Sr₂CaInN (P4/mmm, tetragonal), La replacing Sr (LaSr), 1 in 16
functional: HSE06
remark: doubtful: it includes the strain energy of another functional's geometry
substitution energy: -1.49 eV

SrAuSbSe₃ (P2₁/m, monoclinic), Y replacing Sr (YSr), 1 in 4
functional: r2SCAN+SOC
remark: doubtful: it includes the strain energy of another functional's geometry
substitution energy: 0.13 eV